Calculated properties

Within TASK on r²SCAN+rVV10 geometries, a SrRuO₃/t-BaTiO₃ (P4mm)/SrRuO₃ (001) junction with SrO-terminated electrodes at zero bias (short circuit) (17 cation planes thick, ending in TiO2, cubic perovskite SrRuO3 strained to fit the film, abrupt single-domain model, with Zr in place of all the outermost cations at its top interface) (remark: not checked against measurements; a band edge is near the Fermi level in r2SCAN+rVV10, so carriers may spill into the film; such voltages were far off in lab checks, mostly with the wrong sign) is found to have a built-in potential at zero displacement field (top minus bottom electron barrier) of 0.06 V.
a shorted capacitor of polar (Pca21) Hf0.5Zr0.5O2 (111) between Ru(0001) electrodes (6 cation planes thick, ordered alloy, hcp Ru strained to fit the film, abrupt single-domain model, polarization counted from cubic fluorite, with 1 O removed for each outermost cation at its top interface) was studied in PBEsol on r²SCAN+rVV10 geometries (remark: not checked against measurements; such voltages were far off in lab checks, mostly with the wrong sign), where its built-in potential at zero displacement field (top minus bottom electron barrier) equals -0.29 V.